DFT results

- Nb3SeI6Cl [P3m1]: r²SCAN+rVV10 formation energy -0.83 eV/atom
- SrGe2O3S2 [P21/c]: r²SCAN shifted to the HSE06 gap refractive index at long wavelengths 1.95, electronic permittivity 3.80, refractive index at 589 nm 2.00, birefringence at long wavelengths 0.161, birefringence at 589 nm 0.178, Abbe number 27
- CrB-type SrSi [Cmcm]: DFT (r2SCAN) mean Bader basin volume (Sr) 21.4 Å³, mean Bader basin volume (Si) 34.0 Å³
- Zr2Ni3 [Fdd2]: DFT (r2SCAN) resistivity times mean free path along worst axis 29.0 ×10⁻¹⁶ Ω m²
- FeAsSe [P21]: DFT (r2SCAN) nearest neighbours (Fe–As) 2.29 Å, nearest neighbours (Fe–Se) 2.29 Å
- Y3Ni8Pd [R3m]: DFT (r2SCAN) formation energy -0.36 eV/atom
- Fr3Rb2Br5 [C2/m]: r²SCAN+rVV10 shifted to the HSE06 gap onset of direct absorption at 1 per μm 5.20 eV, computed onset above band gap 0.03 eV, onset of direct absorption at 10 per μm 6.12 eV, direct absorption at 589 nm 0.00 per μm, efficiency of an ideal solar cell 0.5 μm thick by direct absorption 0.0 %
- GaAsS4 [P2_1/c]: r²SCAN+rVV10 electron mass within layers 1.0 m_e, electron density of states mass 1.6 m_e, effective density of conduction states at 300 K 5e+19 per cm³, distance to the next conduction band 0.05 eV, hole mass 1.8 m_e, hole mass within layers 1.2 m_e
- Tl3WO7 [Cmcm]: DFT (r2SCAN) mean Bader charge (Tl) 1.51 e, mean Bader charge (W) 3.15 e, mean Bader charge (O) -1.10 e
- ZrTiZnN [Cmcm]: DFT (r2SCAN) interband ε2 (3 eV) 13, interband ε2 (5 eV) 8.2
- LaCo4Ge4 [I4/m]: DFT (r2SCAN) (remark: metallic, and in good metals electrons carry most of the heat) bulk over shear modulus 2.27, longitudinal sound speed 4.80 km/s, transverse sound speed 2.53 km/s, mean sound speed 2.83 km/s, Debye temperature 337 K, minimum lattice thermal conductivity 0.88 W/(m K)
- CaCrGe3 [P6_3/mmc]: DFT (r2SCAN) mean Bader charge (Ca) 1.39 e, mean Bader charge (Cr) 0.68 e, mean Bader charge (Ge) -0.69 e